Computed values

optB88-vdW on rev-vdW-DF2 geometries predicts that an ordered monolayer of the sulfonic acid C18H38O3S (R-SO3H → RSO3* + ½ H2, R = octadecyl) on clean Cu(111) (molecules packed at 5.21 per nm², 2 to a cell) (remark: this kind of calculation missed its lab check; such changes were mostly too negative; noisy by about 0.05 eV) has a coating-induced work function change of -0.54 eV.

BEEF-vdW on rev-vdW-DF2 geometries predicts that an ordered monolayer of the carboxylic acid C13H23F3O2 (R-COOH → RCOO* + H*, R = 12,12,12-trifluorododecyl, H* on a surface anion) on HfO₂(-111) (monoclinic, clean surface) (molecules packed at 2.29 per nm², 1 to a cell) (remark: this kind of calculation missed its lab check; such changes were mostly too negative) has a change in work function after coating, taken as the vacuum-level step with band bending neglected of -1.08 eV.

r²SCAN+rVV10 on rev-vdW-DF2 geometries gives an ordered monolayer of the thiol C12H23F3S (R-SH → RS* + ½ H2, R = 12,12,12-trifluorododecyl) on clean W(110) (molecules packed at 4.04 per nm², 2 to a cell) (remark: this kind of calculation missed its lab check; such changes were mostly too negative) a coating-induced work function change of -1.10 eV.